When F interstitial near the amorphous HfO2/amorphous InGa3Zn2O8 interface (5.4 Å into the amorphous InGa3Zn2O8 from interface 1, bonded to 1 Ga at charge +1, bonded to 2 Zn at charge -1) is calculated with HISS (remark: one site in one model; a metastable level in HSE06; the same calculation in HSE06 missed its lab check), the (0/-1) charge transition level above the VBM of amorphous InGa3Zn2O8 is 1.44 eV.